First-principles data

| formula | case | theory | result |
|---|---|---|---|
| otherwise adsorbate-free AlAs(110) surface | reaction AsH2* → AsH* + H* (decomposition of an adsorbed fragment; the group's H moves to a surface As atom that is three or more bonds from its site) at two bonded surface atoms (Al-AsH2 and As-H), slab model with a 1.36 nm² lateral cell | r2SCAN+rVV10 | transition-state Bader charge of the reacting H atom -0.01 e |
| hydroxylated alpha-Al₂O₃ (0001) surface with 15.3 bridging OH groups per square nanometre | reaction O-H* + CoCp(CO)2 → O-Co(CO)2* + CpH (first ligand exchange), slab model with a 1.37 nm² lateral cell | r2SCAN+rVV10 | transition-state Bader charge of the reacting H atom 0.35 e; transition-state Bader charge of the reacting Co atom 0.83 e |